First-principles data

compound	symmetry	system	method	remark	result
4H-silicon carbide	-	point defect Os$_{Si}$, 4H polytype, charge -1, spin 1/2, on the hexagonal site of Si, about Cs symmetry, nucleus: Os with 4 C at 2.00 to 2.06 Å, part of the defect and with the most spin	hybrid DFT (HSE06)	-	net unpaired spin inside the atomic Voronoi polyhedron 0.378 electrons; s-orbital spin population in the atom's PAW sphere 0.020 electrons; p-orbital spin population in the atom's PAW sphere 0.017 electrons; d-orbital spin population in the atom's PAW sphere 0.267 electrons
polar orthorhombic hafnium dioxide	Pca2$_1$	N$_{O}$–Al$_{Hf}$, charge +3, spin 1/2, on the O site with 3 Hf at a mean 2.10 Å, about C1 symmetry, nucleus: Hf with 7 O at 2.08 to 2.28 Å, 3.01 Å from the atom with the most spin	PBEsol on HSE06 geometries	the electron may be partly the host's own	net unpaired spin inside the atomic Voronoi polyhedron 0.004 electrons
ordered Hf$_{0.5}$Zr$_{0.5}$O$_2$	Pc	H$_{i}$–W$_{Hf}$, polar orthorhombic phase, Hf and Zr in alternate (001) planes, charge +1, spin 1, about C1 symmetry, nucleus: W with 7 O at 2.03 to 2.21 Å and 1 H at 2.41 Å, part of the defect and with the most spin	PBEsol on HSE06 geometries	-	net unpaired spin inside the atomic Voronoi polyhedron 1.389 electrons
cubic diamond (carbon)	-	point defect Ru$_{C}$, charge +1, spin 1/2, about D2d symmetry, nucleus: C with 4 C at 1.51 to 1.56 Å, 2.58 Å from the atom with the most spin, mean of 8 alike	r2SCAN on HSE06 geometries	not a gapped ground state in this method	net unpaired spin inside the atomic Voronoi polyhedron 0.005 electrons
silicon-I	-	Te$_{Si}$–B$_{Si}$, charge 0, spin 1/2, about Cs symmetry, nucleus: Si with 3 Si at 2.34 Å and 1 Te at 2.64 Å, 4.21 Å from the atom with the most spin	PBEsol on HSE06 geometries	the cell is far too small for this state; sensitive to the k-mesh	net unpaired spin inside the atomic Voronoi polyhedron 0.058 electrons
m-zirconium oxide	-	point defect Ir$_{Zr}$, charge +1, spin 1, about C1 symmetry, nucleus: Zr with 7 O at 2.02 to 2.37 Å, 3.43 Å from the atom with the most spin	PBEsol on HSE06 geometries	the ground state is unsure	net unpaired spin inside the atomic Voronoi polyhedron 0.005 electrons
zinc-blende gallium(III) phosphide	-	point defect Ga$_{P}$, charge 0, spin 1, about C3v symmetry, nucleus: Ga with 4 P at 2.35 to 2.36 Å, 6.05 Å from the atom with the most spin, mean of 3 alike	PBEsol on HSE06 geometries	the ground state is unsure	net unpaired spin inside the atomic Voronoi polyhedron 0.011 electrons